Computed values

1. gas-phase reaction YCp2(OEt) → YCp2 + OEt: a collision-limit estimate on ωB97M(2)//PBE0-D3(BJ) (remark: not checked against measurements) log10 of an upper bound on the high-pressure rate constant in s⁻¹ (200 °C) -33.1, log10 of an upper bound on the high-pressure rate constant in s⁻¹ (300 °C) -23.9, log10 of an upper bound on the high-pressure rate constant in s⁻¹ (400 °C) -17.4
2. isolated neutral Pd–Cs atom pair, zero of energy at infinitely separated atoms, lowest electronic state obtained: scalar-relativistic LDA (remark: not checked against measurements) interaction energy (0.35 Å apart) 9233.3 eV, interaction energy (0.4 Å apart) 6410.9 eV, interaction energy (0.45 Å apart) 4638.3 eV, interaction energy (0.5 Å apart) 3434.0 eV, interaction energy (0.6 Å apart) 1936.9 eV, interaction energy (0.7 Å apart) 1122.0 eV
3. 2H-MoTe2 (P63/mmc), Si on Mo's site: hybrid DFT (HSE06) transition level above valence band (+1/0) 0.29 eV, transition level below conduction band (+1/0) 0.92 eV, transition level above valence band (0/-1) 0.62 eV, transition level below conduction band (0/-1) 0.59 eV
4. gallium nitride, Pb_Ga center, spin state with total moment 0 μB for defect charge +1 and 1 μB for defect charge 0: HISS (remark: such values missed their lab check) emission width at 0 K (hole capture at charge 0) 0.56 eV
5. In-Ga-Zn oxide (amorphous, 3:1:2 metal atomic ratio), O atom (bonded to 2 In and 2 Zn; 3.04 Å from the defect) at interstitial H (charge -1; as H on metal; nearest metals In at 1.8 Å, Zn at 1.8 Å, In at 2.8 Å, Zn at 2.8 Å and Zn at 3.0 Å): DFT (r2SCAN) (remark: such values missed their lab check; a learned potential made the glass; usually not the lowest form at this charge; includes a lasting rearrangement of the glass) quadrupole coupling C_Q of ¹⁷O -2.39 MHz, field-gradient asymmetry η 0.61
6. polar Pca2₁ Hf0.5Zr0.5O2 with cation-site fractions of 12.5% Sc and 12.5% Ta, stress-free boundary conditions, one quasirandom Hf12Zr12Sc4Ta4O64 simulation cell, whole-cell polarization switching that swaps polar and spacer layers: DFT (r2SCAN) (remark: not checked against measurements) energy of the reversed state relative to the start, with the dopants left in place 1.5 meV per formula unit, spontaneous polarization (half the charge switched along c) 52.2 μC/cm²
7. a-InGaZnO4 (cooling rate 3 K/ps), O atom (bonded to 1 In, 1 Ga and 1 Zn; 2.86 Å from the defect) at an O vacancy holding one H (charge -1; as H on metal; the missing O was bonded to 3 In; nearest metals In at 1.9 Å, In at 1.9 Å, In at 2.0 Å, Zn at 2.9 Å and Ga at 3.5 Å): DFT (r2SCAN) (remark: not checked against measurements; a learned potential made the glass; metals trap two of the electrons, and in HSE06 such forms are almost never as stable as charge +1; includes a lasting rearrangement of the glass; without the cell's charged background, about 0.2 eV higher per unit of positive charge; with the core hole its sign may differ) initial-state O 1s binding-energy shift (relative to its element's mean in the defect-free film) -0.30 eV, initial-state O 1s binding-energy shift (relative to the same atom without the defect) 0.10 eV
8. layered h-Zn0.67Mg0.33O (constrained flat) with 4.17 cat.% Na and charge-compensating oxygen vacancies (2.08% of O sites), cell and ions relaxed to zero stress, single Zn30Mg16Na2O47 SQS cell: r2SCAN+rVV10 effective coordination number of O 4.7, mean bond length of O 2.035 Å
9. SiC adsorbed on Al-terminated γ-TiAl(110): rev-vdW-DF2 (remark: this method missed its lab check) formation energy (against CH4(g), SiH4(g) and H2(g)) 0.47 eV
10. (0001) surface of β-Si3N4 covered by 6.0 NH2 and 6.0 NH per nm², reaction N-H* + HfCl4 → N-HfCl3* + HCl (first ligand exchange), 1.50 nm² supercell: transition-state theory on rev-vdW-DF2//r2SCAN+rVV10 (remark: r2SCAN+rVV10 missed its lab check on barriers; a lower path may exist; the products lie above the transition state) log10 of the rate of crossing the barrier in s⁻¹ (from the gas at 1 Torr, per free site, 100 °C) 3.6, log10 of the rate of crossing the barrier in s⁻¹ (from the gas at 1 Torr, per free site, 200 °C) 3.0, log10 of the rate of crossing the barrier in s⁻¹ (from the gas at 1 Torr, per free site, 300 °C) 2.6, log10 of the rate of crossing the barrier in s⁻¹ (from the gas at 1 Torr, per free site, 400 °C) 2.4
11. twin boundary on the (11-22) plane of WC-type MoP: r2SCAN + Landauer transport (remark: this method missed its lab check on pure metals' clean boundaries) specific resistance 2.08 fΩ m², mean electron reflection probability 59.2 %, Landauer conductance per area 0.2845 ×10¹⁵ S/m²
12. gaseous SiHMeCl⁺, singlet, cation of: chlorohydrido(methyl)silicon: ωB97X-D3(BJ) Hirshfeld charge on the Si atom 0.73 e, Hirshfeld charge on the lone H on the central Si 0.02 e, Hirshfeld charge on the methyl ligand 0.15 e, Hirshfeld charge on the Cl atom 0.10 e
13. freestanding (0001)-oriented α-Ga2O3 (corundum structure, R-3c) film 10 cation layers thick, indexed with a = 5.0 Å, b = 5.0 Å, c = 13.4 Å, no adsorbates: r2SCAN+rVV10 (remark: this method missed its lab check) change from the bulk in the spacing between cation layers 1 and 2 (counted from the surface, mean of both faces) -20.5 %, change from the bulk in the spacing between cation layers 2 and 3 (counted from the surface, mean of both faces) 2.8 %, change from the bulk in the spacing between cation layers 3 and 4 (counted from the surface, mean of both faces) 0.9 %, change from the bulk in the spacing between cation layers 4 and 5 (counted from the surface, mean of both faces) -0.4 %, change from the bulk in the spacing between cation layers 5 and 6 (counted from the surface, mean of both faces) -0.1 %
14. gas-phase reaction AsH2(tBu) + HF → AsH2F + isobutane: CCSD(T)//PBE0-D3(BJ) reaction enthalpy at 298 K -3.5 kJ/mol
15. gaseous ZrF4(OH2)⁻, doublet, in loosely held pieces, anion of: aquatetrafluorozirconium: ωB97X-D3(BJ) zero-point energy 0.860 eV, lowest harmonic wavenumber 29 cm-1, highest harmonic wavenumber 3810 cm-1
16. the gas-phase reaction Pb(NMe2)4 → PbH(NMe2)3 + MeN=CH2: ωB97M(2)//PBE0-D3(BJ) (remark: not checked against measurements) reaction enthalpy at 298 K 73.5 kJ/mol
17. gas-phase dissociative electron attachment e⁻ + Nb(NtBu)F2 → NbF2⁻ + NtBu: PBE0-D3(BJ)//ωB97X-D3(BJ) (remark: not checked against measurements) thermochemical threshold energy at 0 K 4.21 eV
18. In-Ga-Zn oxide (amorphous, 2:1:1 metal atomic ratio), In atom (bonded to 6 O; 3.45 Å from the defect) at an O vacancy holding one H (charge -1; as H on metal; the missing O was bonded to 1 In, 1 Ga and 2 Zn; nearest metals In at 1.8 Å, Zn at 2.0 Å, Zn at 2.3 Å, Ga at 2.7 Å and Ga at 3.5 Å): DFT (r2SCAN) (remark: not checked against measurements; a learned potential made the glass; it may ionize in a larger cell; metals trap two of the electrons, and in HSE06 such forms are almost never as stable as charge +1; without the cell's charged background, about 0.2 eV higher per unit of positive charge; with the core hole its sign may differ) initial-state In 1s binding-energy shift (relative to its element's mean in the defect-free film) -0.88 eV, initial-state In 1s binding-energy shift (relative to the same atom without the defect) -0.14 eV
19. CCHCCHC(a) → CCHC(a) + CHC(a) on the nickel (111) surface: optB88-vdW//rev-vdW-DF2 (remark: the same calculation in rev-vdW-DF2 missed its lab check) activation barrier from the adsorbed reactant 1.48 eV
20. α-cristobalite SiO2(101) with 4.9 single silanols per nm², band of the antisymmetric deformation of CH3 bonded to N (8 modes per cell) at the reacting site after the step O-H* + HfCp(NMe2)3 → O-Hf(C5H5)(NMe2)2* + HNMe2, 1.6 nm² cell: DFT (PBEsol) (remark: such values missed their lab check in r2SCAN+rVV10; the product may have lower forms) harmonic wavenumber (intensity-weighted mean) 1415 cm-1
21. nitrogen-doped 4H-SiC (P6_3mc) with [N_C] = 7.6×10²⁰ cm⁻³ (1.56% of that sublattice), uncharged dopants in a regular array, each on a quasi-cubic site next to 4 silicon atoms, r2SCAN lattice as before doping, 3m symmetry at the dopant, SOC ignored: HSE06 on r2SCAN geometries (remark: this method missed its lab check; another form is close in energy, and other methods may prefer it) computed change in the band gap (undoped host with as many electrons in jellium) -0.026 eV, optical effective mass (undoped host with as many electrons in jellium) 0.408 m_e, unscreened plasma energy (undoped host with as many electrons in jellium) 1.60 eV
22. silicon, Sn_Si-Si_i pair, spin state with total moment 0 μB for defect charge +2 and 1 μB for defect charge +1: hybrid DFT (HSE06) (remark: one charge is never the lowest (negative U); such barriers missed their lab check, and real ones can be far lower) classical capture barrier from the configuration-coordinate curves (hole capture at charge +1) 0.17 eV
23. Ta (Im-3m), free-standing 0.94 nm thick (110) film, 4 atomic layers, 300 K, current along [001]: RPBE on rescaled r2SCAN geometries (remark: not checked against measurements) ballistic conductance per width (Fermi level shifted by -0.2 eV) 22.2 G₀/nm, ballistic conductance per width (Fermi level shifted by -0.1 eV) 19.6 G₀/nm, ballistic conductance per width (Fermi level shifted by +0.1 eV) 17.8 G₀/nm, ballistic conductance per width (Fermi level shifted by +0.2 eV) 17.0 G₀/nm
24. TiN(111), with a full layer of NH in the places of the next N versus amorphous HfO2 with 6.7 OH per nm², initial uptake of MoO2Cl2 after the inhibitor butanethiol (100 Pa; a layer with a one-molecule gap in each cell wherever it stays), 10 Pa precursor partial pressure: transition-state theory on optB88-vdW//r2SCAN+rVV10 (no better than guessing on published processes) (remark: r2SCAN+rVV10 missed its lab check on sticking probabilities; first steps on ideal surfaces, not a film's selectivity; one patch of a glass that a learned potential made; the limits are for a further step that takes 1 s or no time; this approach missed its lab check on selectivity) lower limit of log10 of the uptake rate on NH-covered TiN over that on HfO2 (250 °C) -6.2, upper limit of log10 of the uptake rate on NH-covered TiN over that on HfO2 (250 °C) -2.2